{"formula": "HfTa₂NbSi₄", "sg": "Pmm2, no. 25", "xc": "PET-MAD-S 1.6 (machine-learned potential)", "enthalpy of formation [eV per atom]": -0.32}
{"formula": "Na₂SnMoO₆", "sg": "R3̄, no. 148", "xc": "LAK", "remark": "doubtful: it includes the strain energy of another functional's geometry", "enthalpy of formation [eV per atom]": -2.13}
{"formula": "BaSrNb₂O₆", "sg": "P4/mmm, no. 123", "xc": "GGA-PBE", "enthalpy of formation [eV per atom]": -2.84}
{"formula": "zinc-blende GeC", "sg": "F4̄3m, no. 216", "xc": "PET-OMat-S (machine-learned potential)", "remark": "doubtful: it includes the strain energy of another functional's geometry", "enthalpy of formation [eV per atom]": 0.37}
{"formula": "In4PAs3", "sg": "R3m", "xc": "optB88-vdW", "remark": "doubtful: it includes the strain energy of another functional's geometry", "enthalpy of formation [eV per atom]": -0.21}
{"formula": "SrPbPI", "sg": "Pmm2, no. 25", "xc": "PET-OMAD-S+D3(BJ) (machine-learned potential)", "enthalpy of formation [eV per atom]": -0.64}
{"formula": "Sr2BiNbO6", "sg": "Amm2", "xc": "GGA-PBEsol", "remark": "doubtful: it includes the strain energy of another functional's geometry", "enthalpy of formation [eV per atom]": -2.46}
{"formula": "YBiMn₂O₆", "sg": "R3, no. 146", "xc": "PBE+U", "enthalpy of formation [eV per atom]": -2.30}
{"formula": "IrCuAl2", "sg": "P4/mmm", "xc": "SevenNet-0 (machine-learned potential)", "enthalpy of formation [eV per atom]": -0.64}
{"formula": "AlB₃Sb₄", "sg": "C2/m, no. 12", "xc": "rVV10", "enthalpy of formation [eV per atom]": 0.35}
{"formula": "beta-MoSi₂", "xc": "GGA-PBE", "enthalpy of formation [eV per atom]": -0.47, "experiment": "MoSi2 (I4/mmm): formation enthalpy = -31.48 kcal/mol (298 K)"}
{"formula": "Cd₄SSeTe₂", "sg": "Pm, no. 6", "xc": "PET-OMAD-S (machine-learned potential)", "enthalpy of formation [eV per atom]": -0.46}
{"formula": "LaYO₃", "sg": "P3m1, no. 156", "xc": "WC", "remark": "doubtful: it includes the strain energy of another functional's geometry", "enthalpy of formation [eV per atom]": -3.50}
{"formula": "hexagonal Fe₂P", "xc": "SevenNet-l3i5 (machine-learned potential)", "enthalpy of formation [eV per atom]": -0.53, "experiment": "formation enthalpy = -38.5 kcal/mol (298 K)"}
{"formula": "Y₄P₂S₃", "sg": "P6̄m2, no. 187", "xc": "LDA", "enthalpy of formation [eV per atom]": -1.72}
{"formula": "GaYN2", "sg": "Cm", "xc": "PET-MAD-S 1.6 (machine-learned potential)", "enthalpy of formation [eV per atom]": -1.10}